Simulation summary

Within DFT-HSE06, a substitutional Zn impurity at the Mg site (Zn_Mg) in periclase (magnesium monoxide) (charge +1, spin 1/2, about D2h symmetry, nucleus: Mg with 6 O at 2.06 to 2.23 Å, 2.23 Å from the atom with the most spin, mean of 2 alike) (remark: the isotropic part lacks core polarization) is found to have an isotropic hyperfine constant a(²⁵Mg) of 1.59 MHz and a ²⁵Mg axial hyperfine parameter b (A∥ = a + 2b) of -0.28 MHz.
Within PBEsol on HSE06 geometries, a Mg–C defect pair (Mg_Hf–C_O) in monoclinic hafnium(IV) oxide (charge +1, spin 1/2, on the O site with 3 Hf at a mean 2.08 Å, about C1 symmetry, nucleus: Mg with 6 O at 1.97 to 2.46 Å and 1 C at 2.16 Å, part of the defect, 2.16 Å from the atom with the most spin) (remark: the isotropic part lacks core polarization) is found to have an isotropic hyperfine constant a(²⁵Mg) of -15.1 MHz and a ²⁵Mg axial hyperfine parameter b (A∥ = a + 2b) of -1.66 MHz.
A Mg–Al defect pair (Mg_C–Al_C) in diamond (carbon) (charge +1, spin 1, about C3v symmetry, nucleus: Mg with 6 C at 1.99 to 2.25 Å and 1 Al at 2.12 Å, part of the defect, 1.99 Å from the atom with the most spin) was studied in r2SCAN on HSE06 geometries (remark: the isotropic part lacks core polarization), where its isotropic hyperfine constant a(²⁵Mg) equals 10.3 MHz and its ²⁵Mg axial hyperfine parameter b (A∥ = a + 2b) equals 1.57 MHz.
Within PBEsol on HSE06 geometries, Mg on Si's site next to interstitial F in 4H-SiC in P63mc (4H polytype, charge 0, spin 1/2, on the quasi-cubic site of Si, about Cs symmetry, nucleus: Mg with 1 F at 1.79 Å, 4 C at 2.02 to 2.29 Å and 3 Si at 2.56 to 2.64 Å, part of the defect, 2.19 Å from the atom with the most spin) (remark: the isotropic part lacks core polarization) is found to have an isotropic hyperfine constant a(²⁵Mg) of 2.11 MHz and a ²⁵Mg axial hyperfine parameter b (A∥ = a + 2b) of -2.64 MHz.